DFT results

- Ti3Pd2 (101) surface (space group P4/mmm), 8.4 Å slab: DFT (PBEsol) mean distance to the nearest neighbour 2.643 Å, distance between the film's outermost nuclei 7.959 Å, shortest distance between two atoms 2.510 Å
- VCr3Pt12 (space group Im-3m): SCAN+rVV10 (remark: doubtful: it includes the strain energy of another functional's geometry) formation energy -0.48 eV per atom
- ordered TaWSe2.5Te1.5 (space group P1), neutral missing Se atom (V_Se) (site 4 of 5), 24-atom cell, μi = μi(pure element): optB88-vdW (remark: doubtful: it includes the strain energy of another functional's geometry) formation energy 2.73 eV
- CuBC4N4 (space group P-43m), Te dopant on a Cu site (Te_Cu), sublattice concentration 1/4: PET-OMat-S+D3(BJ) (machine-learned potential) substitution energy 3.23 eV
- Zr3TiIn3Se8 (space group R-3m), neutral In vacancy, 30-atom cell: MVS density of states within about 0.4 eV of the Fermi level 0.546 states/eV per atom
- K2HOCl (space group P21/m): SevenNet-0 (machine-learned potential) lowest optical phonon at the zone centre (negative if imaginary) 56.13 cm⁻¹
- TiTe (space group P4/nmm), 2D slab, 4 layers thick: DFT-LDA work function 4.02 eV
- Fe3Ge (space group Fm-3m), Pt dopant on a Ge site (Pt_Ge), sublattice concentration 1/8: DFT-LDA (remark: doubtful) net spin moment of the cell 49.4 μB
- WAl5 (space group P6322), Au substituting for Al (site 1 of 3), 1 in 30: DFT (PBEsol) substitution energy 0.82 eV
- BaCuCoF6 (100) surface (space group C2), 11.2 Å slab: HISS electron affinity 4.51 eV
- TeO2 (space group C2/c), V substituting for Te, 1 in 8: DFT (PBEsol) net spin moment of the cell 1 μB, largest spin moment on one atom 1.038 μB
- WMn2Ga (space group P4/mmm), (110) surface, 4.2 Å film: r2SCAN meta-GGA (remark: doubtful) work function 4.77 eV
- RaCuB2O5 (space group C2), neutral Cu interstitial, 27-atom cell: r2SCAN meta-GGA largest shift of a host atom 0.442 Å
- IrNiRu2Cu2 (space group C2/m): MACE-MPA-0 (machine-learned potential) shear modulus (Hill average) 99.06 GPa, Young's modulus (Hill average) 258.4 GPa, highest zone-centre vibration of the computed cell 214.3 cm⁻¹, energy of mixing from IrNi3Cu2 and IrRu3Cu2 in the P-3m1 structure 28.72 meV/atom, Poisson's ratio (Hill average) 0.304, longitudinal speed of sound in a polycrystal 5.347 km/s
- ZrIr (001) surface (space group Cmcm), 6.5 Å slab: DFT-LDA computed band gap 0.00 eV
- HfAu2 (space group I4/mmm), neutral Au antisite on the Hf site (Au_Hf), 27-atom supercell: r2SCAN meta-GGA density of states within about 0.4 eV of the Fermi level 0.289 states/eV per atom
- Na4UO5 (001) surface (space group I4/m), 9.2 Å slab: DFT (PBEsol) electron affinity 2.15 eV
- ZrTa2Al4 (101) surface (space group I4/mmm), 8.4 Å slab: mTASK computed band gap 0.00 eV
- TaV2Si6 (001) surface (space group C222), 19.2 Å slab: HSE06 hybrid DFT density of states within about 0.2 eV of the Fermi level 0.356 states/eV per atom
- La2Co2Pb3GeSi2 (space group C2): HSE06 hybrid DFT density of states within about 0.4 eV of the Fermi level 0.295 states/eV per atom, energy of mixing from LaCoGe2Si and LaCoPb2Si in the I4mm structure 25.91 meV/atom
- CaMgNi2In4 (space group Amm2): r2SCAN meta-GGA lattice constant a 7.536 Å, lattice constant b 4.261 Å, lattice constant c 10.05 Å, density 6.595 g/cm³, mean distance to the nearest neighbour 2.688 Å, shortest distance between two atoms 2.638 Å
- CaTiP2O8 (space group C2/m), neutral missing P atom (V_P), 36-atom supercell: DFT (PBEsol) net spin moment of the cell 1 μB, largest spin moment on one atom 0.282 μB
- Sc2Zr2Ag (110) surface (space group I4/mmm), 4.5 Å slab: DFT-LDA (remark: doubtful) density of states within about 0.2 eV of the Fermi level 1.461 states/eV per atom
- antiperovskite Ti3AlC, Nb dopant on a Ti site (Nb_Ti), sublattice concentration 1/24: r2SCAN+D3(BJ)-ATM+SOC substitution energy 0.69 eV